{"formula": "InAl3As4", "sg": "P-43m", "case": "Ti_{Al} center, atomically ordered alloy", "xc": "DD-RSH-CAM", "distance between Ti and its nearest neighbor As in the +1 charge state [Å]": 2.47, "off-center displacement of Ti (charge state +1) [Å]": 0.01, "distance between Ti and its nearest neighbor As in the -1 charge state [Å]": 2.60, "off-center displacement of Ti (charge state -1) [Å]": 0.01}